Simulation summary

Au3NO3Se [R3c]; HLE17; computed minimum direct band gap 0.503 eV